Simulation summary

- baddeleyite-type hafnium oxide, complex of Nb replacing Hf and an O vacancy, charge -2, spin 1/2, on the O site with 4 Hf at a mean 2.20 Å, about C1 symmetry: HSE06 net spin on all the Hf atoms -0.01 electrons, net spin on all the Nb atoms 0.82 electrons, net spin on all the O atoms 0.19 electrons
- HZO in Pc, complex of Si replacing Hf and W replacing Hf, polar orthorhombic phase, Hf and Zr in alternate (001) planes, charge +1, spin 1/2, about C1 symmetry: DD-PBE0 on HSE06 geometries net spin on all the Hf atoms 0.01 electrons, net spin on all the O atoms 0.21 electrons, net spin on all the Si atoms 0.00 electrons, net spin on all the W atoms 0.74 electrons, net spin on all the Zr atoms 0.04 electrons
- zircon-type hafnium silicate, complex of Ti replacing Hf and an O vacancy, charge -1, spin 1/2, about Cs symmetry: HSE06 net spin on all the Hf atoms 0.00 electrons, net spin on all the O atoms 0.06 electrons, net spin on all the Si atoms -0.01 electrons, net spin on all the Ti atoms 0.95 electrons